DFT results

WC predicts that Ni₄PdPt₂ (C2/m, no. 12) (NSP calculation) (remark: doubtful: it includes the strain energy of another functional's geometry) has a total energy relative to the FM-initialised calculation of 57.78 meV per Ni atom.
GAM gives PbNiK₂O₄ (P2/m, no. 10) (AFM stacking of FM (010) layers) (remark: doubtful: it includes the strain energy of another functional's geometry) a total energy relative to the FM-initialised calculation of 9.30 meV per Ni atom.
DFT-LDA predicts that NiAg₂GeSe₄ (I-4, no. 82) (AFM stacking of FM (110) layers) (remark: doubtful: it includes the strain energy of another functional's geometry) has a total energy relative to the FM-initialised calculation of -8.89 meV per Ni atom.
HSE06 hybrid DFT predicts that Ni₃Pd (C2/m, no. 12) (NSP calculation) (remark: doubtful: it includes the strain energy of another functional's geometry) has a total energy relative to the FM-initialised calculation of 634.9 meV per Ni atom.